Computed values

Within DFT (r2SCAN), a dilute Pb solute in NiSi (Pmmn) is found to have a dilute heat of solution of Pb of 3.13 eV, a Pb solution enthalpy at saturation of 3.13 eV and a lattice volume change per dissolved lead atom of 14.2 Å³.
An isolated Pb impurity in triclinic Ti9ScN9 (P-1) was studied in DFT (r2SCAN), where its dilute heat of solution of Pb equals 6.45 eV, its Pb solution enthalpy at saturation equals 6.45 eV and its lattice volume change per dissolved lead atom equals 10.0 Å³.
Within DFT (r2SCAN), an isolated Pb impurity in FeSi-type cobalt monosilicide is found to have a dilute heat of solution of Pb of 3.71 eV, a Pb solution enthalpy at saturation of 3.71 eV and a lattice volume change per dissolved lead atom of 13.3 Å³.
Within DFT (r2SCAN), an isolated Pb impurity in tetragonal IrCo8 (I4/mmm) is found to have a dilute heat of solution of Pb of 2.12 eV, a Pb solution enthalpy at saturation of 2.12 eV and a lattice volume change per dissolved lead atom of 5.5 Å³.
Within DFT (r2SCAN), an isolated Pb impurity in monoclinic Ir3Rh7 (C2/m) is found to have a dilute heat of solution of Pb of 0.52 eV, a Pb solution enthalpy at saturation of 0.82 eV and a lattice volume change per dissolved lead atom of 7.4 Å³.
Within DFT (r2SCAN), an isolated Pb impurity in monoclinic Zr6N5 (C2/m) is found to have a dilute heat of solution of Pb of 5.74 eV, a Pb solution enthalpy at saturation of 6.41 eV and a lattice volume change per dissolved lead atom of 8.3 Å³.
A dilute Pb solute in CoIr3 (I4/mmm) was studied in DFT (r2SCAN), where its dilute heat of solution of Pb equals 2.19 eV, its Pb solution enthalpy at saturation equals 2.19 eV and its lattice volume change per dissolved lead atom equals 7.8 Å³.
An isolated Pb impurity in Al2Ti5C3 MAX phase was studied in DFT (r2SCAN), where its dilute heat of solution of Pb equals -0.68 eV, its Pb solution enthalpy at saturation equals -0.34 eV and its lattice volume change per dissolved lead atom equals 4.7 Å³.
Within DFT (r2SCAN), an isolated Pb impurity in trigonal AlCo2Si2 (P-3m1) is found to have a dilute heat of solution of Pb of 3.04 eV, a Pb solution enthalpy at saturation of 3.04 eV and a lattice volume change per dissolved lead atom of 13.5 Å³.